{"formula": "O vacancy in the near-interface region of crystalline monoclinic ZrO₂(001) on amorphous SiO₂", "case": "layer: amorphous SiO₂, distance from interface 2: 6.2 Å, bonded atoms: 2 Si", "xc": "HISS", "remark": "one site in one model; a metastable level in HSE06; includes a wider rearrangement of the stack; not converged with the cell's size; the same calculation in HSE06 missed its lab check", "ε(+2/+1) − E_VBM (monoclinic ZrO₂) [eV]": 3.89}